According to ωB97M-V//ωB97X-D3(BJ), gaseous Mo(C2H4)(CO)3 (name: tricarbonyl(ethylene)molybdenum) has a C-centred 2p character of the orbital holding the additional electron in the structurally relaxed anion of 50 %, a Mo-centred 4d character of the orbital holding the additional electron in the structurally relaxed anion of 25 %, an O-centred 2p character of the orbital holding the additional electron in the structurally relaxed anion of 12 %, a proportion of the added electron's orbital lying outside the occupied shells of the free atoms at the optimized anion geometry of 6 % and a root-mean-square orbital radius r_rms of the excess electron (relaxed anion) of 2.2 Å.
At the ωB97M-V//ωB97X-D3(BJ) level, gaseous BCpCl2 (name: dichloro(cyclopentadienyl)borane) shows a C-centred 2p character of the orbital holding the additional electron in the structurally relaxed anion of 75 %, a B-centred 2p character of the orbital holding the additional electron in the structurally relaxed anion of 10 %, a H-centred 1s character of the orbital holding the additional electron in the structurally relaxed anion of 5 %, a proportion of the added electron's orbital lying outside the occupied shells of the free atoms at the optimized anion geometry of 5 % and a root-mean-square orbital radius r_rms of the excess electron (relaxed anion) of 2.0 Å.
According to ωB97M-V//ωB97X-D3(BJ), gaseous n-C4F9 (name: nonafluorobutyl radical) has a C-centred 2p character of the orbital holding the additional electron in the structurally relaxed anion of 54 %, a F-centred 2p character of the orbital holding the additional electron in the structurally relaxed anion of 22 %, a C-centred 2s character of the orbital holding the additional electron in the structurally relaxed anion of 19 %, a proportion of the added electron's orbital lying outside the occupied shells of the free atoms at the optimized anion geometry of 6 % and a root-mean-square orbital radius r_rms of the excess electron (relaxed anion) of 1.4 Å.
At the ωB97M-V//ωB97X-D3(BJ) level, gaseous SnH2(py) (name: dihydrido(pyridine)tin) shows a C-centred 2p character of the orbital holding the additional electron in the structurally relaxed anion of 72 %, a N-centred 2p character of the orbital holding the additional electron in the structurally relaxed anion of 24 % and a root-mean-square orbital radius r_rms of the excess electron (relaxed anion) of 2.0 Å.
According to ωB97M-V//ωB97X-D3(BJ), gaseous Cu(CO)3 (name: tricarbonylcopper) has a C-centred 2p character of the orbital holding the additional electron in the structurally relaxed anion of 64 %, an O-centred 2p character of the orbital holding the additional electron in the structurally relaxed anion of 23 %, a proportion of the added electron's orbital lying outside the occupied shells of the free atoms at the optimized anion geometry of 13 % and a root-mean-square orbital radius r_rms of the excess electron (relaxed anion) of 2.4 Å.
At the ωB97M-V//ωB97X-D3(BJ) level, gaseous CF3C≡CH (name: 3,3,3-trifluoropropyne) (remark: the ion is at best metastable) shows a C-centred 2p character of the orbital holding the additional electron in the structurally relaxed anion of 71 %, a C-centred 2s character of the orbital holding the additional electron in the structurally relaxed anion of 13 %, a proportion of the added electron's orbital lying outside the occupied shells of the free atoms at the optimized anion geometry of 11 % and a root-mean-square orbital radius r_rms of the excess electron (relaxed anion) of 1.8 Å.
At the ωB97M-V//ωB97X-D3(BJ) level, gaseous Ru(CO)3(CNMe) (name: tricarbonyl(methyl isocyanide)ruthenium) shows a C-centred 2p character of the orbital holding the additional electron in the structurally relaxed anion of 48 %, an O-centred 2p character of the orbital holding the additional electron in the structurally relaxed anion of 17 %, a Ru-centred 4d character of the orbital holding the additional electron in the structurally relaxed anion of 15 %, a C-centred 2s character of the orbital holding the additional electron in the structurally relaxed anion of 6 %, a proportion of the added electron's orbital lying outside the occupied shells of the free atoms at the optimized anion geometry of 8 % and a root-mean-square orbital radius r_rms of the excess electron (relaxed anion) of 2.2 Å.
According to ωB97M-V//ωB97X-D3(BJ), gaseous Si(allyl)F3 (name: (allyl)trifluorosilane) (remark: the ion is at best metastable) has a C-centred 2p character of the orbital holding the additional electron in the structurally relaxed anion of 77 %, a H-centred 1s character of the orbital holding the additional electron in the structurally relaxed anion of 8 %, a Si-centred 3s character of the orbital holding the additional electron in the structurally relaxed anion of 6 % and a root-mean-square orbital radius r_rms of the excess electron (relaxed anion) of 1.7 Å.